Simulation summary

According to DFT-HSE06, the O interstitial (O_i) in beta-Si3N4 (net spin 1 μB at charge +1 and 0 μB at charge 0, in a metastable form at charge 0) has a transition level above valence band (+1/0) of 0.78 eV and a transition level below conduction band (+1/0) of 4.99 eV.
At the PBEsol (partly with r²SCAN force constants) + T-matrix and Boltzmann transport level, a Ta-for-In substitution (Ta_In) in indium arsenide InAs (charge +2, no free-carrier scattering) (remark: the same calculation in r2SCAN missed its lab check on dopants that give free carriers; the defect's scattering is probably a little low; the change in the bonds probably reaches beyond the atoms calculated; from a small supercell, whose images affect the defect strongly; the host's gap nearly or wholly closes in this functional) shows a threshold defect concentration (lowering the lattice thermal conductivity at 300 K by 10%) of 8.2e+18 cm⁻³ and a threshold defect concentration (lowering the lattice thermal conductivity at 300 K by 50%) of 1.2e+20 cm⁻³.
According to DFT-HSE06, a Fe-for-Hf substitution (Fe_Hf) in hafnium zirconium oxide HfZrO4 (Pc, No. 7) (polar orthorhombic phase, Hf and Zr in alternate (001) planes, charge -1, spin 5/2, about C1 symmetry, nucleus: O with 1 Fe at 2.01 Å and 2 Zr at 2.02 to 2.15 Å, 2.01 Å from the atom with the most spin) has a principal ¹⁷O hyperfine value (smallest in size) of -8.44 MHz, a principal ¹⁷O hyperfine value (middle in size) of -9.58 MHz, a principal ¹⁷O hyperfine value (largest in size) of -18.6 MHz and a core-polarization part of the isotropic ¹⁷O hyperfine coupling of 3.31 MHz.
According to r²SCAN ΔSCF on r²SCAN+rVV10 geometries, a Cl atom (bonded to Si) of intact adsorbed Si(nPr)Cl3 on bare Mo(110) surface (coverage 0.89 per nm²) (remark: its lab check passed, but had no case like this; at best metastable, as a reacted form is lower; the hole is probably overscreened in this small cell; a charge-transfer final state, so the main line may lie higher) has a core-level Cl 2p3/2 binding energy (from the Fermi level, calibrated to one measured line) of 200.86 eV.
At the ωB97M-V//ωB97X-D3(BJ) level, gaseous SiCl2(py) (name: dichloro(pyridine)silicon) shows a change in the cation's energy on relaxing from the neutral's geometry of -0.86 eV and a change in the anion's energy on relaxing from the neutral's geometry of -0.40 eV.
According to PBE0-D3(BJ)/SMD//B3LYP-D4 with 12 explicit outer waters, the aqueous equilibrium [Ge(OH)5]⁻ + H3PO4 ⇌ [Ge(HPO4)(OH)3]⁻ + 2 H2O (ligand, in any protonation state: phosphate) (remark: not checked against measurements, and ωB97M-V/SMD's mean absolute error on binding constants is 1.8 log units) has a log10 of the equilibrium constant at 25 °C of 4.6.
At the RPBE//rev-vdW-DF2 level, the reaction SiHF* → SiF* + H* on Mo/Si-terminated tetragonal MoSi2(110) shows an activation barrier from the adsorbed reactant of 0.62 eV.
At the HSE06 on r²SCAN geometries level, an O atom (bonded to 3 In and 1 Ga; 2.63 Å from the defect) at interstitial H (charge +1; as a hydroxyl; nearest metals In at 2.4 Å, In at 2.6 Å, In at 2.7 Å, In at 2.7 Å and Ga at 2.9 Å) in a-In-Ga-O (cation ratio In:Ga = 2:1) (remark: such values missed their lab check; a learned potential made the glass) shows a quadrupole coupling C_Q of ¹⁷O of 1.50 MHz.
According to DFT-PBEsol, the band of the bend of OH bonded to two Al (the highest in wavenumber of 4 such; one mode per cell) at the reacting site after the step O-H* + MoOCl4 → O-MoOCl3* + HCl on hydroxylated α-Al2O3(0001) surface with 15.3 bridging OH groups per nm² (1.4 nm² cell) (remark: not checked against measurements; the product may have lower forms; rough, from few k-points) has an infrared intensity (per cell, summed over both in-plane directions) of 320 km/mol.
According to ωB97M-V/SMD//B3LYP-D4, H3PO4-facilitated water attack on cluster-modeled SiO2 (Si(OH)F2-OSi(OH)3) with Si-O bond rupture in an aqueous medium (3 further explicit waters, etchant at 1 mol/L, associative path) (remark: this method missed its lab check) has a gas-phase electronic part of the Gibbs energy barrier at 25 °C of -66.0 kJ/mol, a continuum solvation part of the Gibbs energy barrier at 25 °C of 42.6 kJ/mol, a zero-point part of the Gibbs energy barrier at 25 °C of 14.9 kJ/mol, a thermal enthalpy part of the Gibbs energy barrier at 25 °C of -6.9 kJ/mol and an entropic (-TΔS) part of the Gibbs energy barrier at 25 °C of 72.1 kJ/mol.
According to DFT-HSE06, the Cr interstitial (Cr_i) in Si (remark: a lower state may be missing; this method missed its lab check) has a highest stable charge of 1 e and a lowest stable charge of 0.00 e.
At the B3LYP-D4/C-PCM level, the aqueous cleavage of the Sn-O bond of Sn(OH)3-OZn(OH)(H2O)2 (a cluster model of an oxide of In, Ga, Zn or Sn, such as IGZO or ITO) by F⁻ (3 further explicit waters, etchant at 1 mol/L, a path on which the metal first binds the new group) (remark: this method missed its lab check; the metal has fewer neighbors than in many solids, so may react far more easily than its film; the metal may hold too few waters; ωB97M-V's barriers on metals are below measured ones; forms with a further bridge, which can be much lower, were left out) shows a Gibbs energy rise at 25 °C (between the two points that set ωB97M-V's barrier) of 50.5 kJ/mol.